When YGaH6 (space group R-3m) (in the YRhH6 lattice) is calculated with hybrid DFT (HSE06), the calculated electronic band gap is 0.00 eV.